Computed values

PET-OMAD-S (machine-learned potential) gives Bi5Sb3Te12 in Pm, monoclinic a mean atomic volume of 32.8 A^3/atom.

vdW-DF-C09 gives RhCuAl4 in Cmmm, orthorhombic (at 5 GPa) a mean atomic volume of 16.0 A^3/atom.

DFT-PBEsol gives GaAl7As4Sb4 in Cm (+3% biaxial strain in the (100) plane) a mean atomic volume of 27.1 A^3/atom.

GFN1-xTB (tight binding) predicts that Ge2Si in I-4m2, tetragonal (+1% isotropic strain within the (001) plane) has a mean atomic volume of 23.8 A^3/atom.

rev-vdW-DF2 gives AlGaN2 in Pmma a mean atomic volume of 15.4 A^3/atom.

DFT (LDA) gives SrNbO2Se in P4/mmm, tetragonal a mean atomic volume of 16.7 A^3/atom.

DFT (LDA) predicts that CoAgAl2 in P4/mmm, tetragonal (ferromagnetic (110) sheets with alternating magnetization) has a mean atomic volume of 13.2 A^3/atom.

DFT-PBEsol gives Ti3CrN4 in C2/m, monoclinic a mean atomic volume of 9.0 A^3/atom.

SevenNet-0 (machine-learned potential) predicts that CuIn2 in I4/mmm has a mean atomic volume of 20.7 A^3/atom.

MACE-MPA-0 (machine-learned potential) predicts that LiTi2Te4 in Fd-3m, cubic has a mean atomic volume of 27.7 A^3/atom.

DFT-PBE gives TlGaSeTe in C2, monoclinic a mean atomic volume of 31.3 A^3/atom.

PET-MAD-S 1.6+D3(BJ) (machine-learned potential) gives In3Ga2Sb5 in Cm, monoclinic (-2.4% [100] uniaxial strain) a mean atomic volume of 31.5 A^3/atom.

DFT-PBEsol gives CaZn5 in P6/mmm, hexagonal a mean atomic volume of 16.8 A^3/atom.

DFT-PBEsol predicts that V2SiN2S2 in P-6m2, hexagonal (-1.6% isotropic strain within the (0001) plane) has a mean atomic volume of 11.0 A^3/atom.

revPBE gives BaSrTi2O6 in Amm2, orthorhombic a mean atomic volume of 13.2 A^3/atom.

PET-OMAD-S (machine-learned potential) gives SnGe4SiN8 in C2/m, monoclinic (-1.2% isotropic strain within the (010) plane) a mean atomic volume of 10.0 A^3/atom.

PET-OMat-S (machine-learned potential) predicts that CoAgCu3 in I4mm, tetragonal (+0.8% isotropic strain within the (001) plane) has a mean atomic volume of 12.9 A^3/atom.

DFT-PBE predicts that HfTi3Si3Ge in Pm, monoclinic has a mean atomic volume of 16.0 A^3/atom.

rigid-ion Morse (force field) predicts that MgZnO2 in Pmn21, orthorhombic has a mean atomic volume of 11.9 A^3/atom.

DFT-PBEsol predicts that Cu2Cd in P63/mmc, hexagonal has a mean atomic volume of 14.1 A^3/atom.

DFT-PBE gives CdZnGe2O6 in R3, rhombohedral a mean atomic volume of 11.1 A^3/atom.

DFT-PBEsol gives WGeSi2O8 in Pmmm, orthorhombic a mean atomic volume of 9.3 A^3/atom.

GFN1-xTB (tight binding) gives CuPt-ordered In2PAs (-1% [0001] uniaxial strain) a mean atomic volume of 27.1 A^3/atom.

PET-OMAD-S (machine-learned potential) gives Cd4S2SeTe in Pm, monoclinic (at 1 GPa) a mean atomic volume of 27.3 A^3/atom.